compound	space group	case	method	remark	substitution energy [eV]
Nb3Se4	P6_3/m	Li(Nb) center, 1 in 12	SOGGA	doubtful: it includes the strain energy of another functional's geometry	0.41
BaZrO3 (BZO)	I4/mcm	Pt(Zr) center, 1 in 8	r2SCAN	doubtful	9.17
Ca2MgPd3Sb4	P-4m2	Sc(Ca) center, 1 in 8	HSE06	-	0.73
ordered Mg0.5Zn1.5SnO4	C2/m	S(O) center (next to 1 Mg, 2 Sn and 1 Zn), 1 in 16	r2SCAN	-	3.25
alpha-B	R-3m	Co substituting for B (7-fold site), 1 in 48	PBEsol	-	1.14
HfZr3Sb2P2	P3m1	Se substituting for P (next to 3 Hf and 3 Zr), 1 in 8	r²SCAN+SOC	doubtful: it includes the strain energy of another functional's geometry	0.68
ordered Sn0.1875Si0.3125Ge0.5	R3m	As(Ge) center (site 5 of 8), 1 in 24	LDA	doubtful: it includes the strain energy of another functional's geometry	0.55
Hf2TiSSe5	Cm	Br(Se) center (site 5 of 5), 1 in 15	SCAN+rVV10	doubtful: it includes the strain energy of another functional's geometry	-0.48
Al7P5As2	Cm	In(Al) center (site 6 of 7), 1 in 21	r2SCAN	-	0.77
Pt5Al	C2/m	Cu(Pt) center (site 2 of 3), 1 in 30	PET-MAD-S 1.6 (machine-learned potential)	-	-0.01
Cu2ZnSnSe3Te	Cm	In(Zn) center, 1 in 4	PBEsol	-	0.52
chalcopyrite silver aluminium telluride	-	Ga(Ag) center, 1 in 8	MACE-MPA-0 (machine-learned potential)	-	0.93